Simulation summary

GGA-PBEsol run on CoNiB2 (C2/m) finished: cell volume per atom = 8 Å³/atom
GGA-PBEsol run on Na3TaTe4 (R3m) finished: cell volume per atom = 31 Å³/atom
GGA-PBEsol run on ordered CdHf0.5Ti0.5O3 (R3) finished: cell volume per atom = 12 Å³/atom
PET-OMat-S (machine-learned potential) run on ordered Hf2.5Zr0.5AlC (Amm2) finished: cell volume per atom = 17 Å³/atom
optPBE-vdW run on Rh3VY2 (R-3m) finished: cell volume per atom = 18 Å³/atom
r²SCAN run on Ru4V5W (P4/mmm) finished: cell volume per atom = 14 Å³/atom
r2SCAN+D3(BJ)-ATM run on AlCu2 (I4_1/amd) finished: cell volume per atom = 12 Å³/atom
rev-vdW-DF2 run on Sn2S3Se (C2/m) finished: cell volume per atom = 24 Å³/atom